Calculated properties

ruthenium cyclo[CH<sub>2</sub>CHCHCHCHCH] fragment on Ru(10-15) with a 11.8 O/nm² precoverage, 1.35 nm² cell by rev-vdW-DF2 (remark: the layer rearranges into a higher form than its reference, and a lower one may exist; the search may have missed a lower arrangement of the layer) -> shortest bond from adsorbate Ru to surface Ru 2.62 Å, longest Ru-C bond length within the adsorbate 2.34 Å, longest C-C bond length within the adsorbate 1.51 Å